DFT results

optB88-vdW//rev-vdW-DF2 predicts that the surface reaction Ir(CH₂CHCH₂)(CO)₃* + O* ⟶ Ir(CO)₃* + CH₂CH(CH₂)O* on the Ir(111) slab (remark: this method puts whole depositions too far uphill; a bond is so stretched that an adsorbate may be little more than its pieces; a ligand is bound by another atom than usual) has a reaction energy (each species adsorbed separately) of -0.14 eV.

r2SCAN+rVV10 gives the reaction Ru(tmm)(CO)3 → Ru(tmm)(CO)2* + CO* (Ru(tmm)(CO)3 = tricarbonyl(trimethylenemethane)ruthenium) on clean ruthenium (0001) surface (1.01 nm² of surface per supercell) (remark: not checked against measurements) a reaction energy (from the separated reactants to the adsorbed products, with the surface annealed) of -4.26 eV.